- wurtzite GaN in P6$_3$mc, complex formed by calcium incorporated on the gallium sublattice and arsenic incorporated on the nitrogen sublattice, charge +2, spin 1/2, about C1 symmetry, nucleus: N with 3 Ga at 1.89 to 1.94 Å and 1 Ca at 2.17 Å, 3.13 Å from the atom with the most spin: DFT-HSE06 smallest-magnitude principal value of the ¹⁴N hyperfine tensor 4.63 MHz, intermediate-magnitude principal value of the ¹⁴N hyperfine tensor 4.69 MHz, ¹⁴N hyperfine A-tensor eigenvalue with the largest absolute value 17.4 MHz, core contribution to A$_{iso}$(¹⁴N) -4.19 MHz
- wurtzite AlN, complex formed by the nitrogen self-interstitial and yttrium incorporated on the aluminum sublattice, charge 0, spin 1/2, about Cs symmetry, nucleus: N with 1 N at 1.34 Å, 2 Al at 1.79 to 1.91 Å and 1 Y at 2.29 Å, part of the defect and with the most spin, mean of 2 alike: DFT-HSE06 smallest-magnitude principal value of the ¹⁴N hyperfine tensor -9.13 MHz, intermediate-magnitude principal value of the ¹⁴N hyperfine tensor -9.71 MHz, ¹⁴N hyperfine A-tensor eigenvalue with the largest absolute value 54.1 MHz, core contribution to A$_{iso}$(¹⁴N) -20.4 MHz
- BN in F-43m, C on N's site next to interstitial H, charge -1, spin 1/2, about Cs symmetry, nucleus: N with 4 B at 1.55 to 1.57 Å, 2.54 Å from the atom with the most spin: DFT-HSE06 (remark: this charge is never the stable one) smallest-magnitude principal value of the ¹⁴N hyperfine tensor 8.70 MHz, intermediate-magnitude principal value of the ¹⁴N hyperfine tensor 8.71 MHz, ¹⁴N hyperfine A-tensor eigenvalue with the largest absolute value 10.5 MHz, core contribution to A$_{iso}$(¹⁴N) -0.18 MHz
- beta-N$_4$Si$_3$, interstitial rhodium, charge 0, spin 1/2, about C1 symmetry, nucleus: N with 3 Si at 1.75 to 1.76 Å and 1 Rh at 2.41 Å, 2.41 Å from the atom with the most spin: DFT-HSE06 smallest-magnitude principal value of the ¹⁴N hyperfine tensor 14.1 MHz, intermediate-magnitude principal value of the ¹⁴N hyperfine tensor 14.3 MHz, ¹⁴N hyperfine A-tensor eigenvalue with the largest absolute value 23.9 MHz, core contribution to A$_{iso}$(¹⁴N) -2.69 MHz